{"formula": "4-atom Ta cluster on α-cristobalite SiO2(101) with 4.9 F per 100 Å²", "case": "most stable configuration found, no reaction with the surface", "xc": "DFT-PBEsol", "remark": "the same calculation in r2SCAN+rVV10 missed its lab check; rests on an intact structure that is metastable against reacting with the surface", "binding energy per atom against isolated adatoms (positive if bound) [eV]": 5.14, "energy to detach one atom as an isolated adatom [eV]": 6.96, "energy per atom relative to the bulk metal [eV]": 3.70, "binding energy per atom against free atoms (positive if bound) [eV]": 5.24, "energy to split into adsorbed clusters of 2 and 2 atoms [eV]": 6.97}
{"formula": "N-incorporated SiO2 on Si(001)", "case": "model's 12 Si atoms bonded to three O and one N in the amorphous SiO2 in a stack", "xc": "PBEsol on HSE06 geometries", "remark": "atoms' shifts narrowly missed their lab check; one small model of the interface; the frozen core made Si's shifts 12% too large in test molecules; includes this model's interface dipole", "mean initial-state Si 2p binding-energy shift (relative to the mean line inside the Si) [eV]": 1.47, "lowest initial-state Si 2p binding-energy shift (relative to the mean line inside the Si) [eV]": 1.23, "highest initial-state Si 2p binding-energy shift (relative to the mean line inside the Si) [eV]": 1.71}